Computed values

Crystal & Method & Remark & log10 k$_{f}$(200 °C) in s⁻¹ & log10 k$_{f}$(300 °C) in s⁻¹ & log10 k$_{f}$(400 °C) in s⁻¹ & log10 k$_{b}$ (s⁻¹ per site, unit coverages) at 300 °C \\
\hline
the reaction CH3CHCHC* → CH2CHCHC* + H* on Al-terminated γ-TiAl(110) & harmonic transition-state theory on rev-vdW-DF2 & this method missed its lab check on barriers & 1.4 & 3.3 & 4.7 & 1.9 \\